Task: estimate the DFT-PBEsol result for Sn substituting for P (next to 3 Al and 1 Ga) in GaAlP2 (R3m) (under +4.5% of biaxial strain in the (0001) plane ({111} on the underlying cubic axes), 1 in 14).
Answer: cell parameter a 4.031 Å, lattice constant c 18.62 Å, average distance from the dopant site to its 4 nearest neighbors 2.625 Å and change in cell volume per atom 0.675 %

Q: What does DFT-PBE give for a slab cut parallel to the (010) plane of Ga8PtZn (thickness ≈ 12 Å, indices referred to the ordered cell)?
A: The cell parameter a is 5.677 Å, the unit-cell edge length b is 5.711 Å, the mean distance to the closest neighbouring atom is 2.570 Å and the thickness d from the bottommost to the topmost atom is 8.727 Å.

Task: estimate the DFT-PBEsol result for ordered Ta0.25Nb0.75Co2 (R3m).
Answer: cell parameter a 4.699 Å and lattice constant c 23.01 Å

Task: estimate the DFT-PBE result for Si substituting for P (site 7 of 8) in TaNbP2 (Cm) (6.25% Si).
Answer: cell parameter a 11.88 Å, unit-cell edge length b 3.342 Å, lattice constant c 13.43 Å, average distance from the dopant site to its 6 nearest neighbors 2.577 Å and change in cell volume per atom 0.385 %

Task: estimate the r2SCAN+D3(BJ) result for Hf2ZrS3Se3 (P3m1).
Answer: cell parameter a 3.697 Å and lattice constant c 18.08 Å

Q: What does DFT-PBE give for zinc-blende cadmium selenide?
A: The cell parameter a is 6.202 Å, the mass density is 5.328 g/cm3, the mean distance to the closest neighbouring atom is 2.686 Å and the minimum interatomic distance is 2.686 Å.
In the lab, CdSe (F-43m) shows a = 6.08 Å (zincblende, 300 K) and a density of 5.674 g/cm³ (sphalerite).

Task: estimate the r2SCAN+D3(BJ) result for As substituting for S (site 2 of 4) in InGa3S4 (P3m1) (1 in 16).
Answer: cell parameter a 3.677 Å, lattice constant c 15.42 Å, average distance from the dopant site to its 3 nearest neighbors 2.383 Å and change in cell volume per atom 0.099 %

Q: What does DFT-PBEsol give for the point defect Zn_Mg in magnesium chromite (I41/amd) (sublattice concentration 1/4)?
A: The cell parameter a is 5.917 Å, the lattice constant c is 8.123 Å, the average distance from the dopant site to its 4 nearest neighbors is 1.953 Å and the change in cell volume per atom is -0.169 %.

Task: estimate the DFT-PBEsol result for the point defect Al_Si in beta-silicon nitride (sublattice concentration 1/12).
Answer: cell parameter a 7.670 Å, lattice constant c 2.925 Å, average distance from the dopant site to its 4 nearest neighbors 1.833 Å and change in cell volume per atom 1.607 %

Q: What does DFT-PBEsol give for Sr5Si2Se (P4/mmm)?
A: The cell parameter a is 4.627 Å and the lattice constant c is 12.16 Å.

Task: estimate the DFT-PBEsol result for As substituting for C in In2CS (P3m1) (1 in 9).
Answer: cell parameter a 3.841 Å, lattice constant c 6.646 Å, average distance from the dopant site to its 4 nearest neighbors 2.597 Å and change in cell volume per atom 3.415 %

Q: What does DFT (r2SCAN) give for the point defect Se_S in KPt2S3 (R-3m) (sublattice concentration 1/12)?
A: The cell parameter a is 7.126 Å, the lattice constant c is 19.21 Å, the average distance from the dopant site to its 3 nearest neighbors is 2.470 Å and the change in cell volume per atom is 0.793 %.

Task: estimate the DFT-PBE result for SnGe2Te3 (Cm).
Answer: cell parameter a 18.97 Å, unit-cell edge length b 4.310 Å, lattice constant c 4.500 Å, mass density 5.955 g/cm3, mean distance to the closest neighbouring atom 2.891 Å and ∠(a, c) of the conventional cell 101.4 deg

Task: estimate the DFT-PBEsol result for In substituting for Bi in MgBi (P-6m2) (under +1% of biaxial strain in the (0001) plane, 1 in 18).
Answer: cell parameter a 3.683 Å, lattice constant c 4.569 Å, average distance from the dopant site to its 6 nearest neighbors 3.056 Å and change in cell volume per atom 0.259 %

Task: estimate the DFT-PBEsol result for CN2Ti3 (P-3m1).
Answer: cell parameter a 2.995 Å and lattice constant c 7.341 Å

Task: estimate the DFT (r2SCAN) result for ordered Sn0.8Ge0.2Se0.2Te0.8 (R3m).
Answer: cell parameter a 4.375 Å, lattice constant c 56.09 Å, mass density 6.090 g/cm3, mean distance to the closest neighbouring atom 2.964 Å and minimum interatomic distance 2.872 Å